Computed values

We ran r2SCAN on rhombohedral Fe6Si3N2 in R-3m (at 6 gigapascals) (remark: doubtful) and found that its volume per atom is 11.7 Å^3/atom.

When monoclinic CuAg2VS3Se in Cm is calculated with PET-OMAD-S (machine-learned potential), the E_f is -0.45 eV/atom.